Computed values

Formula; Case; Method; Remark; in vacuo electronic energy contribution to the free energy of activation at 25 °C [kJ mol⁻¹]; Implicit solvation contribution to the free energy barrier at 25 °C [kJ mol⁻¹]; Zero-point vibrational energy (ZPVE) contribution to the Gibbs energy of activation at 25 °C [kJ mol⁻¹]; Thermal contribution to the activation enthalpy (excluding zero-point energy) at 25 °C [kJ mol⁻¹]; −TΔS contribution to ΔG‡ at 25 °C [kJ mol⁻¹]
the aqueous cleavage of the Sc-O bond of Sc(OH)2(H2O)-OSi(OH)3 (a cluster model of a silicate of Sc) by H3PO4; 3 further explicit waters, etchant at 1 mol/L, a path on which the metal first binds the new group; ωB97M-V/SMD//B3LYP-D4; "this method missed its lab check; the metal has fewer neighbors than in many solids, so may react far more easily than its film; the metal may hold too few waters; ωB97M-V's barriers on metals are below measured ones; forms with a further bridge, which can be much lower, were left out"; -45.4; 95.4; -0.6; -3.4; 6.5